Simulation summary

r2SCAN+rVV10 predicts that C7H11MnN5O7 [P-1] has a mean atoms-in-molecules (AIM) charge on Mn of 1.59 e, a mean atoms-in-molecules (AIM) charge on C of 1.20 e, a mean atoms-in-molecules (AIM) charge on O of -1.28 e, a mean atoms-in-molecules (AIM) charge on N of -1.32 e and a mean atoms-in-molecules (AIM) charge on H of 0.50 e.
r²SCAN predicts that NiIrZnIn [F-43m, No. 216] has a mean atoms-in-molecules (AIM) charge on Ni of -0.05 e, a mean atoms-in-molecules (AIM) charge on Ir of -1.12 e, a mean atoms-in-molecules (AIM) charge on Zn of 0.46 e and a mean atoms-in-molecules (AIM) charge on In of 0.71 e.
r²SCAN predicts that CaAu4Ga2Sn [R-3m, No. 166] has a mean atoms-in-molecules (AIM) charge on Ca of 1.47 e, a mean atoms-in-molecules (AIM) charge on Au of -0.82 e, a mean atoms-in-molecules (AIM) charge on Ga of 0.56 e and a mean atoms-in-molecules (AIM) charge on Sn of 0.68 e.
r²SCAN gives RbCuO [I4/mmm, No. 139] a mean atoms-in-molecules (AIM) charge on Rb of 0.81 e, a mean atoms-in-molecules (AIM) charge on Cu of 0.42 e and a mean atoms-in-molecules (AIM) charge on O of -1.23 e.
r²SCAN predicts that FeSi3 [P21/m] has a mean atoms-in-molecules (AIM) charge on Fe of -0.69 e and a mean atoms-in-molecules (AIM) charge on Si of 0.23 e.
r²SCAN gives Mg2Pd3P [R-3m, No. 166] a mean atoms-in-molecules (AIM) charge on Mg of 1.59 e, a mean atoms-in-molecules (AIM) charge on Pd of -0.91 e and a mean atoms-in-molecules (AIM) charge on P of -0.44 e.
r²SCAN predicts that Li4MgN3H3 [Imm2, No. 44] has a mean atoms-in-molecules (AIM) charge on Li of 0.87 e, a mean atoms-in-molecules (AIM) charge on Mg of 1.68 e, a mean atoms-in-molecules (AIM) charge on N of -1.96 e and a mean atoms-in-molecules (AIM) charge on H of 0.25 e.
r2SCAN+rVV10 predicts that C7H3Cl2NO [P-1] has a mean atoms-in-molecules (AIM) charge on C of 0.29 e, a mean atoms-in-molecules (AIM) charge on H of 0.29 e, a mean atoms-in-molecules (AIM) charge on O of -1.21 e, a mean atoms-in-molecules (AIM) charge on N of -1.31 e and a mean atoms-in-molecules (AIM) charge on Cl of -0.20 e.
r²SCAN gives AuAsTeO6 [P-31c, No. 163] a mean atoms-in-molecules (AIM) charge on Au of 0.74 e, a mean atoms-in-molecules (AIM) charge on As of 2.80 e, a mean atoms-in-molecules (AIM) charge on Te of 3.34 e and a mean atoms-in-molecules (AIM) charge on O of -1.15 e.
r²SCAN predicts that BaAl3Si [I4mm] has a mean atoms-in-molecules (AIM) charge on Ba of 1.15 e, a mean atoms-in-molecules (AIM) charge on Al of 0.35 e and a mean atoms-in-molecules (AIM) charge on Si of -2.20 e.
r²SCAN predicts that Ag6InGa2 [P-1, No. 2] has a mean atoms-in-molecules (AIM) charge on Ag of -0.12 e, a mean atoms-in-molecules (AIM) charge on In of 0.36 e and a mean atoms-in-molecules (AIM) charge on Ga of 0.20 e.
r2SCAN+rVV10 gives C16H14CdN4O2Se2 [P21/c, No. 14] a mean atoms-in-molecules (AIM) charge on Cd of 1.22 e, a mean atoms-in-molecules (AIM) charge on C of 0.34 e, a mean atoms-in-molecules (AIM) charge on O of -1.19 e, a mean atoms-in-molecules (AIM) charge on N of -1.37 e, a mean atoms-in-molecules (AIM) charge on H of 0.08 e and a mean atoms-in-molecules (AIM) charge on Se of 0.00 e.
r²SCAN predicts that CePdCd [P-62m, No. 189] has a mean atoms-in-molecules (AIM) charge on Ce of 1.41 e, a mean atoms-in-molecules (AIM) charge on Pd of -1.18 e and a mean atoms-in-molecules (AIM) charge on Cd of -0.24 e.
r²SCAN gives NaTl-type LiCd a mean atoms-in-molecules (AIM) charge on Li of 0.86 e and a mean atoms-in-molecules (AIM) charge on Cd of -0.86 e.
r²SCAN gives Ti4NbRu3 [Pmmm, No. 47] a mean atoms-in-molecules (AIM) charge on Ti of 1.27 e, a mean atoms-in-molecules (AIM) charge on Nb of -0.36 e and a mean atoms-in-molecules (AIM) charge on Ru of -1.58 e.
r²SCAN predicts that Rb2BaMgF6 [P21/c, No. 14] has a mean atoms-in-molecules (AIM) charge on Rb of 0.90 e, a mean atoms-in-molecules (AIM) charge on Ba of 1.69 e, a mean atoms-in-molecules (AIM) charge on Mg of 1.79 e and a mean atoms-in-molecules (AIM) charge on F of -0.88 e.